First-principles data

The (110) surface of CuNi3Fe2 [#123] (d_slab = 3.5 Å) was studied in DFT (r2SCAN), where its E_vac − EF equals 4.66 eV.